Calculated properties

When the aqueous cleavage of the Ti-O bond of Ti(OH)F2-OTi(OH)3 (a cluster model of TiO2) by F⁻ (3 further explicit waters, etchant at 1 mol/L, a path on which the metal first binds the new group) is calculated with ωB97M-V/SMD//B3LYP-D4 (remark: this method missed its lab check; no saddle was found, so a constrained structure stands in for it; includes the metal's uptake of water; the metal may hold too few waters; forms with a further bridge, which can be much lower, were left out), the electronic energy of the third transition state relative to the separated reactants (Ti-O breaks) is -104.6 kJ/mol.

We ran ωB97M-V/SMD//B3LYP-D4 on Ge–O bond cleavage in Ge(OH)₃-OGe(OH)₃ (a cluster model of GeO₂) by H₃PO₄ in aqueous solution (plus 6 explicit H2O, etchant conc. 1 M, proceeding associatively) (remark: this method missed its lab check; no saddle was found, so a constrained structure stands in for it) and found that its electronic energy of the third transition state relative to the separated reactants (Ge-O breaks) is -47.4 kJ/mol.

We ran ωB97M-V/SMD//B3LYP-D4 on aqueous-phase scission of the Si-N linkage of the cluster Si(NH₂)₂(OH)-NHSiH₃ (model for silicon nitride) by NH₂OH, with O as the attacking atom (plus 3 explicit H2O, etchant conc. 1 M, proceeding associatively) (remark: this method missed its lab check) and found that its electronic energy of the third transition state relative to the separated reactants (H transfer) is -19.2 kJ/mol.

When aq. H₂O₂ oxidation of Ge(SiH₃)₂(OH)-SiH₃ (Ge-Si bond, SiGe cluster model) (reactants plus 3 explicit H2O, etchant conc. 1 M, multistep oxidative route) is calculated with ωB97M-V/SMD//B3LYP-D4 (remark: this method missed its lab check; no saddle was found, so a constrained structure stands in for it), the electronic energy of the third transition state relative to the separated reactants (Ge-Si breaks) is -5.6 kJ/mol.